H atom transfer from adsorbed CH3CH2CH to the Al-terminated RuAl(100) surface, leaving CH3CH2C* by rev-vdW-DF2 (remark: this method missed its lab check) -> activation energy from the adsorbed reactant 1.43 eV
the reaction (EtCp)* → cyclo[C(CHCH3)CHCHCHCH]* + H* on Ir(211) by RPBE//rev-vdW-DF2 (remark: the barrier may be too low, as DFT didn't follow the whole path) -> activation energy from the adsorbed reactant 0.46 eV
reaction Pt(MeCp)(CH3)* → Pt(MeCp)* + CH3* on Pt(111) by optB88-vdW//rev-vdW-DF2 (remark: the same calculation in rev-vdW-DF2 missed its lab check) -> activation energy from the adsorbed reactant 0.65 eV
reaction CCHCHCHC* → CHCHCHC* + C* on Ni/Si-terminated NiSi(010) (axes b < a < c) by optB88-vdW//rev-vdW-DF2 (remark: the same calculation in rev-vdW-DF2 missed its lab check; the surface itself rearranges) -> activation energy from the adsorbed reactant 1.53 eV
decomposition of surface-bound CH3C(CH3)NH2 to surface-bound CH3C(CH2)NH2 and hydrogen adatom on Rh(111) by optB88-vdW//rev-vdW-DF2 (remark: the same calculation in rev-vdW-DF2 missed its lab check) -> activation energy from the adsorbed reactant 0.69 eV
SiH3F* ⟶ SiH2F* + H* at the Si-terminated (011) facet of PtSi (lattice constants b < a < c) by rev-vdW-DF2 (remark: this method missed its lab check) -> activation energy from the adsorbed reactant 0.37 eV, Ea,app (from the gas-phase reactant) 0.12 eV
decomposition of surface-bound CCHO to surface-bound CCO and hydrogen adatom on Ru(10-15) by r2SCAN+rVV10//rev-vdW-DF2 (remark: the same calculation in rev-vdW-DF2 missed its lab check) -> activation energy from the adsorbed reactant 0.84 eV
reaction Mo(C6H6)2* → Mo(cyclo[CCHCHCHCHCH])(C6H6)* + H* on Mo(110) precovered with 11.4 H per nm², A = 1.75 nm² by rev-vdW-DF2 (remark: this method missed its lab check on clean surfaces' barriers; the barrier may be too high, as the path starts above the reactants' lowest state) -> activation energy from the adsorbed reactant 0.76 eV, transition-state energy relative to that on the clean surface, both referenced to the gas phase 0.44 eV